| Compound | Space group | Functional | Reflectance at a wavelength of 450 nm [%] | Reflectance at a wavelength of 550 nm [%] | Reflectance at a wavelength of 633 nm [%] | Reflectance at a wavelength of 650 nm [%] |
|---|---|---|---|---|---|---|
| VMoGaC | P-3m1 | r2SCAN | 47 | 47 | 50 | 51 |
| NdRh4B4 | P42/nmc | r2SCAN | 53 | 51 | 52 | 53 |
| YBiPdSe3 | Cmcm | r2SCAN+rVV10 | 44 | 44 | 44 | 44 |
| YZr2Rh3 | P4/mmm | r2SCAN | 37 | 44 | 48 | 49 |
| HfTaMo | I4mm | r2SCAN | 52 | 53 | 53 | 51 |
| La2Ru2Al | Immm | r2SCAN | 58 | 52 | 52 | 52 |
| Sr3Au3Zn8 | C2/m | r2SCAN | 62 | 65 | 70 | 70 |
| V3GeC | Cmcm | r2SCAN | 47 | 51 | 56 | 57 |
| Au3GaSi | Cmcm | r2SCAN | 49 | 48 | 52 | 53 |
| Mg2RuIrP2 | Ibam | r2SCAN | 38 | 33 | 36 | 38 |
| La2Pd4GaSn3 | P-4m2 | r2SCAN | 35 | 52 | 57 | 58 |
| CsEuS2 | P6_3/mmc | r2SCAN+rVV10 | 16 | 14 | 14 | 14 |
| Co4Rh | I4/m | r2SCAN | 61 | 63 | 63 | 63 |
| CaIrGe | P4/nmm | r2SCAN | 37 | 46 | 49 | 49 |
| Pt3InO6 | Cmmm | r2SCAN | 32 | 33 | 32 | 31 |
| Ca6RhAu2 | P-62m | r2SCAN | 55 | 61 | 62 | 62 |